We ran r²SCAN on tetragonal TiCuIn₂ [P4/mmm, tetragonal] and found that its CIELAB lightness L* is 74, its CIELAB a* (+ red, − green) is -1, its CIE b* is 5 and its colour coordinate C* (CIELAB) is 5.
When monoclinic As₂Te₅ [C2/m, monoclinic] is calculated with HSE, the calculated bandgap is 0.00 eV.
When trigonal KTlNbCl₆ [P-31c, trigonal] is calculated with r2SCAN+rVV10, the convex hull distance ΔE_hull is 65 meV atom⁻¹, the E_coh per atom is 3.65 eV atom⁻¹, the density is 3.35 g/cm^3 and the DFT+SOC formation energy is -1.642 eV atom⁻¹.
We ran r²SCAN on UTcNi2 [P4/mmm] and found that its calculated bandgap is 0.00 eV.
We ran r²SCAN on orthorhombic CaMg₂Rh [Pnma, orthorhombic] and found that its plasma energy is 3.71 eV, its √⟨v_F²⟩ is 4.88 ×10⁵ m/s, its interconnect figure of merit ρλ is 18.6 ×10⁻¹⁶ Ω m², its plasma frequency along the direction where it is lowest is 3.40 eV, its largest intraband plasma frequency is 4.18 eV and its ρλ product along the best axis is 15.6 ×10⁻¹⁶ Ω m².
We ran r²SCAN on orthorhombic Sc₄SnSbO [Cmcm, orthorhombic] and found that its small-sphere absorption in water over the 400–700 nm range is 16 μm²/μm³ and its small-sphere absorption in water over the 700–1350 nm range is 8.6 μm²/μm³.
When orthorhombic YWFe₆Co₅ [Imm2, orthorhombic] is calculated with r²SCAN, the occupation n_3d per Co atom is 7.7 and the Co 3d-band center vs. E_F (occupied states) is -2.68 eV.
When cubic SrIn₇ [Fm-3m, cubic] is calculated with r²SCAN, the CIELAB lightness L* is 94, the CIELAB a* (+ red, − green) is 0.00, the CIE b* is 1 and the colour coordinate C* (CIELAB) is 1.